tetragonal NbTi₂La₂CsO₁₀ in P4mm, No. 99 was studied in an optimally tuned hybrid (PBE-based, with a spin-orbit correction), where its calculated energy difference ΔEg between the smallest direct and fundamental band gaps using the optimally tuned (OT) hybrid equals 0.07 eV.
monoclinic PbOHBr in C2/m, No. 12 was studied in an optimally tuned hybrid (PBE-based, with a spin-orbit correction), where its calculated energy difference ΔEg between the smallest direct and fundamental band gaps using the optimally tuned (OT) hybrid equals 0.03 eV.